Simulation summary

| formula | system | method | remark | result |
|---|---|---|---|---|
| bare Ru(10$\bar{1}$0) surface | reaction SiMe3(NMe2) → C5H14NSi* + H* (by C-H scission; SiMe3(NMe2) = (dimethylamino)trimethylsilane), 0.92 nm² surface unit cell, gas-phase pressure of 10 Pa | transition-state theory on r2SCAN+rVV10 | this method missed its lab check on sticking probabilities; assumes that the H is carried off; r2SCAN+rVV10's magnetism here may be an artefact | log10 of net reaction events per site per second at 150 °C, disregarding competing reactions 4.4; log10 of net reaction events per site per second at 250 °C, disregarding competing reactions 4.3; log10 of net reaction events per site per second at 350 °C, disregarding competing reactions 4.3; log10 of net reaction events per site per second at 450 °C, disregarding competing reactions 4.3 |
| a-Si$_3$N$_4$ surface bearing 4.3 NH$_2$ groups and 4.3 NH groups per nm² | reaction N-H* + Ru(tmm)(CO)3 → N-Ru(CO)3(tmm·H)* (Ru(tmm)(CO)3 = tricarbonyl(trimethylenemethane)ruthenium) at a full inhibitor layer of benzenethiol (bound by PhSH + NH2* → C6H5S* + NH3; 3.4 per nm²), less one molecule per cell,, 1.16 nm² surface unit cell, gas-phase pressure of 10 Pa | transition-state theory on r2SCAN+rVV10 | not checked against measurements; its edge-sharing tetrahedra may be unusually reactive; one patch of a glass that a learned potential made; the product can fall back, so it assumes a further step that takes 1 s; the slab has a lower form; with estimated vibrations | log10 of net reaction events per site per second at 150 °C, disregarding competing reactions -15.5; log10 of net reaction events per site per second at 250 °C, disregarding competing reactions -15.2; log10 of net reaction events per site per second at 350 °C, disregarding competing reactions -14.9 |
| amorphous Al$_2$O$_3$ with 7.2 OH/nm² | reaction Hhfac → hfac* + H* (by O-H scission; Hhfac = hexafluoroacetylacetone (enol)), 1.11 nm² surface unit cell, gas-phase pressure of 10 Pa | transition-state theory on optB88-vdW//r2SCAN+rVV10 | r2SCAN+rVV10 missed its lab check on sticking probabilities; no saddle was found; one patch of a glass that a learned potential made; the path is probably at a poor site; the product can fall back, so it assumes a further step that takes 1 s; the slab has a lower form; with estimated vibrations | log10 of net reaction events per site per second at 150 °C, disregarding competing reactions -5.7; log10 of net reaction events per site per second at 250 °C, disregarding competing reactions -6.5; log10 of net reaction events per site per second at 350 °C, disregarding competing reactions -7.9; log10 of net reaction events per site per second at 450 °C, disregarding competing reactions -8.9 |
| amorphous Ta$_2$O$_5$ with 4.7 OH/nm² | reaction O-H* + MoO2Cl2 → O-MoO2Cl* + HCl, 1.27 nm² surface unit cell, gas-phase pressure of 10 Pa | transition-state theory on rev-vdW-DF2//r2SCAN+rVV10 | this method missed its lab check on sticking probabilities; a higher saddle may lie on the way; a lower path may exist; a proton moves first, over the path's highest saddle; includes a surface proton's move; one patch of a glass that a learned potential made; other bonds change too; the slab has a lower form; with estimated vibrations | log10 of net reaction events per site per second at 150 °C, disregarding competing reactions 4.3; log10 of net reaction events per site per second at 250 °C, disregarding competing reactions 4.2; log10 of net reaction events per site per second at 350 °C, disregarding competing reactions 4.2; log10 of net reaction events per site per second at 450 °C, disregarding competing reactions 4.1 |
| non-crystalline RuO$_2$ skin on Ru(0001) carrying 3.8 OH groups per nm² (native oxide of ruthenium, modelled) | reaction WF6 → WF5* + F* (with further changes of bonds), 1.57 nm² surface unit cell, gas-phase pressure of 10 Pa | transition-state theory on optB88-vdW//r2SCAN+rVV10 | r2SCAN+rVV10 missed its lab check on sticking probabilities; includes a rearrangement of the surface; its electronic state is in doubt; one patch of a glass that a learned potential made; other bonds change too; the product can fall back, so it assumes a further step that takes 1 s | log10 of net reaction events per site per second at 150 °C, disregarding competing reactions 3.9; log10 of net reaction events per site per second at 250 °C, disregarding competing reactions 1.4; log10 of net reaction events per site per second at 350 °C, disregarding competing reactions -0.7; log10 of net reaction events per site per second at 450 °C, disregarding competing reactions -2.2 |
| amorphous SiO$_2$ with 4.1 OH/nm² | reaction O-H* + Hf(NMe2)4 → O-Hf(NMe2)3* + HNMe2 (Hf(NMe2)4 = tetrakis(dimethylamido)hafnium) at a full inhibitor layer of 2,2,6,6-tetramethyl-3,5-heptanedione (enol) (bound by Hthd + OH* → C11H19O2* + H2O; 1.4 per nm²), 1.45 nm² surface unit cell, gas-phase pressure of 10 Pa | transition-state theory on ωB97M-V//r2SCAN+rVV10 | not checked against measurements; from a constrained structure, not a true saddle; one patch of a glass that a learned potential made; the reference layer relaxed to a lower form; the slab has a lower form; with estimated vibrations | log10 of net reaction events per site per second at 150 °C, disregarding competing reactions -8.5; log10 of net reaction events per site per second at 250 °C, disregarding competing reactions -7.9; log10 of net reaction events per site per second at 350 °C, disregarding competing reactions -7.5 |
| bare W(110) surface | reaction [C3H8N]* + Hf(NMe2)4 → NMe2* + [C3H8N]Hf(NMe2)3* (Hf(NMe2)4 = tetrakis(dimethylamido)hafnium) at a full inhibitor layer of trimethylamine (bound by NMe3 → C3H8N* + ½ H2; 3.4 per nm²), 1.48 nm² surface unit cell, gas-phase pressure of 10 Pa | transition-state theory on r2SCAN+rVV10 | not checked against measurements; a structure isn't fully relaxed; from a constrained structure, not a true saddle; the final products' energy is unknown; with estimated vibrations | log10 of net reaction events per site per second at 150 °C, disregarding competing reactions -28.1; log10 of net reaction events per site per second at 250 °C, disregarding competing reactions -24.0; log10 of net reaction events per site per second at 350 °C, disregarding competing reactions -21.2 |
| amorphous HfO$_2$ with 6.7 OH/nm² | reaction [C5H7O2]* + HfI4 → I* + [C5H7O2]HfI3* at a full inhibitor layer of acetylacetone (enol) (bound by Hacac + OH* → C5H7O2* + H2O; 3.3 per nm²), less one molecule per cell,, 1.19 nm² surface unit cell, gas-phase pressure of 10 Pa | transition-state theory on r2SCAN+rVV10 | not checked against measurements; from a constrained structure, not a true saddle; one patch of a glass that a learned potential made; the constraint may raise the top; the product can fall back, so it assumes a further step that takes 1 s; with estimated vibrations | log10 of net reaction events per site per second at 150 °C, disregarding competing reactions -16.7; log10 of net reaction events per site per second at 250 °C, disregarding competing reactions -14.7; log10 of net reaction events per site per second at 350 °C, disregarding competing reactions -14.7 |
| bare Mo(110) surface | reaction [C4H7O]* + Mo(PhEt)2 → [C4H7O]Mo(PhEt)* + PhEt (Mo(PhEt)2 = bis(ethylbenzene)molybdenum) at a full inhibitor layer of butanal (bound by butanal → C4H7O* + ½ H2; 5.9 per nm²), 1.54 nm² surface unit cell, gas-phase pressure of 10 Pa | transition-state theory on rev-vdW-DF2//r2SCAN+rVV10 | not checked against measurements; a higher saddle may lie on the way; a product has no bond to the surface, and might desorb; from a constrained structure, not a true saddle; the separated products may be too high; the true top may be higher; with estimated vibrations | log10 of net reaction events per site per second at 150 °C, disregarding competing reactions -34.8; log10 of net reaction events per site per second at 250 °C, disregarding competing reactions -28.6; log10 of net reaction events per site per second at 350 °C, disregarding competing reactions -24.3 |
| bare Cu(111) surface | reaction Hf(NMe2)4 → Hf(NMe2)3* + NMe2* (Hf(NMe2)4 = tetrakis(dimethylamido)hafnium) at a full inhibitor layer of iodoethane (bound by EtI → C2H5* + I*; 2.7 per nm²), less one molecule per cell,, 1.48 nm² surface unit cell, gas-phase pressure of 10 Pa | transition-state theory on optB88-vdW//r2SCAN+rVV10 | not checked against measurements; the inhibitors move aside, over an unknown barrier; the product can fall back, so it assumes a further step that takes 1 s; with estimated vibrations | log10 of net reaction events per site per second at 150 °C, disregarding competing reactions -20.6; log10 of net reaction events per site per second at 250 °C, disregarding competing reactions -20.2; log10 of net reaction events per site per second at 350 °C, disregarding competing reactions -19.9 |
| pristine (100) surface of TiN | reaction HfCl4 → HfCl3* + Cl* at a full inhibitor layer of bis(dimethylamino)dimethylsilane (bound by SiMe2(NMe2)2 → SiC4H12N* + C2H6N*; 1.1 per nm²), 1.78 nm² surface unit cell, gas-phase pressure of 10 Pa | transition-state theory on rev-vdW-DF2//r2SCAN+rVV10 | not checked against measurements; includes a rearrangement of the surface; its electronic state is in doubt; other bonds change too; the product can fall back, so it assumes a further step that takes 1 s; with estimated vibrations | log10 of net reaction events per site per second at 150 °C, disregarding competing reactions -4.1; log10 of net reaction events per site per second at 250 °C, disregarding competing reactions -3.1; log10 of net reaction events per site per second at 350 °C, disregarding competing reactions -2.4 |
| amorphous TiO$_2$ with 4.1 OH/nm² | reaction OH* + BuPO3H2 → O2P(OH)Bu* + H2O (BuPO3H2 = butylphosphonic acid), 1.46 nm² surface unit cell, gas-phase pressure of 10 Pa | transition-state theory on optB88-vdW//r2SCAN+rVV10 | r2SCAN+rVV10 missed its lab check on sticking probabilities; an upper limit; no saddle was found; one patch of a glass that a learned potential made; other bonds change too; the path is probably at a poor site; with estimated vibrations | log10 of net reaction events per site per second at 150 °C, disregarding competing reactions 4.3; log10 of net reaction events per site per second at 250 °C, disregarding competing reactions 4.3; log10 of net reaction events per site per second at 350 °C, disregarding competing reactions 4.3; log10 of net reaction events per site per second at 450 °C, disregarding competing reactions 4.2 |